Computed values

Ag2CdSiTe4 (space group #121) / r2SCAN with spin-orbit coupling / coefficient of the k-linear term in the conduction-band-edge spin splitting calculated with r2SCAN 0.08 eV Å / r2SCAN Rashba fraction of the CBM spin texture 0.00 % / single-axis share of the spin texture at the conduction band minimum in r²SCAN 50 % / overall single-axis fraction of the CBM spin texture (r2SCAN) 50 % / valley splitting at the valence band maximum (r2SCAN) 0.000 meV